First-principles data

Task: estimate the PBEsol result for 7 atomic planes of N-terminated cubic (rock-salt) TiN(111) sandwiched between two fcc Cu(111) electrodes (listed from the bottom up, matched at 13:9:13 surface cells, strained by up to 1%, each crystal's close-packed rows turned from the last one's by 14° then 14°, the two leads twinned) (remark: the same calculation in r2SCAN missed its lab check; an idealized interface).
Answer: work of adhesion Wad of the interface between TiN and the top Cu layer 2.19 J/m2